DFT results

compound & space group & case & theory & energy relative to the unstrained structure [meV/atom] & average in-plane stress (tensile positive) [GPa] \\
\hline
AgBiOSe & P4/nmm & -1.5% biaxial strain in the (110) plane & GGA-PBEsol & 4.127 & -2.446 \\